At the r2SCAN level, Sr₂CoScPO₃ [P4/nmm] shows a D_calc of 4.83 g/cc, a decomposition energy ΔE_d (compound minus competing phases) of -1 meV atom⁻¹, a cohesive energy (E_coh) of 5.64 eV per atom and a DOS at E_F of 0.11 per eV per atom.

According to r²SCAN+rVV10, for the best-conducting or the mean polarisation, NaLi3Pt2 [P-6m2] has a lowest plasmon energy ħω_p (highest-conductivity or averaged polarization) of 7.49 eV.

According to r2SCAN, TiAlB4 [Immm] has a net magnetization of 0.00 μB/atom.

According to an optimally tuned hybrid (PBE-based, with a spin-orbit correction), CdSiP₂ [Pca2₁] has a calculated band gap indirectness (E_dir − E_g) from the optimally tuned hybrid of 0.00 eV.

According to r²SCAN+D4, Nb₂Se [P4/nmm] has a formation energy from the elements of -0.63 eV per atom.

According to r2SCAN, LaLuCo₄ [F4̄3m] has a D_calc of 9.75 g/cc, a cohesive energy (E_coh) of 4.53 eV per atom and a DOS at E_F of 1.04 per eV per atom.

According to r²SCAN+rVV10, YCuTe₂ [P6₃mc] has a maximum eigenvalue of the hole effective-mass tensor of 0.64 mₑ, a VB1–VB2 splitting at the VBM of 0.02 eV, a smallest splitting between the lowest and next conduction bands near the conduction band minimum of 0.05 eV, a closest approach in energy of the top valence band to the next lower band around the VBM of 0.00 eV and an electron Fermi surface complexity factor of 5.1.

According to HSE06, ilmenite-type ZnGeO₃ [R3̄] has a formation energy from the elements of -1.64 eV per atom.